Simulation summary

1. PtCo<sub>2</sub>Fe<sub>13</sub> [P4/mmm]: PET-OMat-S (machine-learned potential) Hill shear modulus 81.23 GPa, E<sub>VRH</sub> 208.4 GPa, elastic stiffness constant C<sub>11</sub> 230.0 GPa, elastic stiffness constant C<sub>12</sub> 125.4 GPa, elastic stiffness constant C<sub>13</sub> 124.2 GPa, elastic stiffness constant C<sub>33</sub> 229.9 GPa
2. AgAlTe<sub>2</sub> (silver aluminum ditelluride) [I-42d], point defect Hg<sub>Al</sub>, substituted fraction x = 1/8: LDA (remark: doubtful: it includes the strain energy of another functional's geometry) energy of substitution 1.3 eV
3. ordered AlTa<sub>0.5</sub>Nb<sub>0.5</sub>O<sub>4</sub> [Cm]: r²SCAN0 calculated largest eigenvalue gap in the neighborhood of the Fermi level 6.428 eV, calculated E<sub>LUMO</sub> − E<sub>HOMO</sub> 6.428 eV
4. Hf2Ni2Zn3 [C2/m], (100) surface, 8.2 Å film: HSE06 density of states within about 0.2 eV of the Fermi energy 0.480 states/eV per atom
5. Zr2Ti3N5 [Immm], (010) surface, 4.4 Å film: r²SCAN+SOC work function Φ 2.6 eV
6. Ga<sub>2</sub>Pt<sub>4</sub>Sr [P4<sub>2</sub>/mnm], point defect B<sub>i</sub><sup>×</sup>, 28 atoms/cell: HISS density of states within about 0.4 eV of the Fermi energy 0.260 states/eV per atom
7. CV<sub>2</sub>, slab model of the (110) surface, ~7 Å thick, outermost V replaced by Ti: r2SCAN density of states within about 0.2 eV of the Fermi energy 0.870 states/eV per atom
8. Ga<sub>3</sub>BN<sub>3</sub>P [P3m1], point defect v<sub>Ga</sub><sup>×</sup> (site 3 of 3), 32 atoms/cell: PBEsol (remark: doubtful: the moment doesn't fit the electron count, so bands are partly filled on this k-mesh) net μ<sub>spin</sub> per cell 2 μB, maximum local spin moment 0.422 μB
9. AlWN<sub>2</sub> [P3m1], (11-20) face, 7.5 Å thick film: r2SCAN surface energy per unit area 1.8 J/m^2
10. Al<sub>2</sub>PdPtZr<sub>2</sub> [P-6m2], point defect Al<sub>Zr</sub><sup>×</sup>, 36 atoms/cell: r2SCAN mean radial shift ⟨Δr⟩ of the defect's first neighbours (negative if inward) -0.056 Å, max. displacement of host atoms 0.185 Å
11. SrPS3 [P21/c], Sb substituting for S (site 1 of 3), 1 in 24: r²SCAN+D4 net μ<sub>spin</sub> per cell 1 μB, maximum local spin moment 0.279 μB
12. tetragonal diplatinum silicide: HSE06 calculated band gap E<sub>g</sub> 0.0 eV
13. MoNb<sub>4</sub>Ge<sub>3</sub> [I4/mcm], (101) face, 9.0 Å thick film: HISS work function Φ 4.1 eV
14. Cr<sub>2</sub>WTa [Fm-3m]: r²SCAN+rVV10 density of states within about 0.2 eV of the Fermi energy 0.566 states/eV per atom, average v<sub>F</sub> 5.312 10⁵ m/s
15. CuY<sub>2</sub>Te [Cmcm]: r²SCAN+SOC (remark: doubtful: it includes the strain energy of another functional's geometry) E<sub>form</sub> -0.9 eV/atom
16. AlGa<sub>2</sub>Co<sub>3</sub> [P4/mmm], point defect Co<sub>Al</sub><sup>×</sup>, 24-site supercell, all Δμ = 0 relative to the elemental phases: r2SCAN (remark: doubtful: it includes the strain energy of another functional's geometry) E<sub>f</sub> 1.0 eV
17. Mo2VO6 [P42/mnm]: AM05 magnetization M 0.1 μB/atom
18. V<sub>3</sub>Lu<sub>2</sub>O<sub>8</sub> [C2/m]: PBEsol+DMFT maximum dynamically screened moment of a d shell in the paramagnetic state 1.901 μB, maximum short-time (τ = 0) d-shell moment 2.160 μB
19. ordered In<sub>0.25</sub>Ga<sub>0.5</sub>Al<sub>0.25</sub>As [Pmm2], point defect v<sub>Ga</sub><sup>×</sup> (site 1 of 2), 32-site supercell, all Δμ = 0 relative to the elemental phases: LDA (remark: doubtful: it includes the strain energy of another functional's geometry) E<sub>f</sub> 3.5 eV
20. Sr<sub>4</sub>Mg<sub>4</sub>GaSiSn<sub>2</sub> [Pm]: r2SCAN density of states within about 0.4 eV of the Fermi energy 0.264 states/eV per atom
21. ZrHf<sub>2</sub>ScN<sub>4</sub> [P2/m], point defect v<sub>N</sub><sup>×</sup> (next to 3 Hf, 1 Sc and 2 Zr), 32-site supercell, all Δμ = 0 relative to the elemental phases: SG4 (remark: doubtful: it includes the strain energy of another functional's geometry) E<sub>f</sub> 3.6 eV
22. Sn<sub>3</sub>Ni [P6<sub>3</sub>/m], (0001) face, 7.9 Å thick film: HSE06 work function Φ 4.1 eV
23. CdCaCs<sub>2</sub>I<sub>6</sub> [P-3m1], (10-10) face, 7.1 Å thick film: r2SCAN E<sub>vac</sub> − E<sub>VBM</sub> 5.7 eV
24. ordered InP<sub>0.25</sub>As<sub>0.75</sub> [Pm], point defect Se<sub>P</sub>, substituted fraction x = 1/4: PBEsol (remark: doubtful) energy of substitution -0.2 eV
25. Nb<sub>5</sub>Ta<sub>2</sub>HfN<sub>8</sub> [P1]: PBEsol+DMFT maximum dynamically screened moment of a d shell in the paramagnetic state 0.057 μB, maximum short-time (τ = 0) d-shell moment 1.570 μB
26. NbTa<sub>4</sub>C<sub>4</sub> [I4/m], point defect N<sub>C</sub>, substituted fraction x = 1/16: r2SCAN density of states within about 0.4 eV of the Fermi energy 0.325 states/eV per atom
27. Rb2CuAuCl6 [I4/mmm], (100) surface, 14.0 Å film: LDA (remark: doubtful: it includes the strain energy of another functional's geometry) surface energy per unit area 0.3 J/m^2
28. FeB (iron monoboride) [Cmcm], point defect Ag<sub>Fe</sub>, substituted fraction x = 1/12: r2SCAN density of states within about 0.4 eV of the Fermi energy 0.462 states/eV per atom, spin polarisation of the electronic states near the Fermi level -45.91 %, net μ<sub>spin</sub> per cell 20.9 μB, maximum local spin moment 2.270 μB
29. FeAsSe [P21/c], (010) surface, 5.8 Å film: r²SCAN+rVV10 E<sub>vac</sub> − E<sub>VBM</sub> 5.0 eV
30. AlCu<sub>3</sub> [Pm-3n], point defect Pb<sub>Al</sub>, substituted fraction x = 1/8: PBEsol energy of substitution 1.4 eV
31. Ge<sub>3</sub>SiC [C2/m], point defect N<sub>C</sub>, substituted fraction x = 1/6: r2SCAN energy of substitution -0.6 eV
32. PdIr<sub>2</sub>Cr [R-3m]: r2SCAN atomic volume 14 Å^3/atom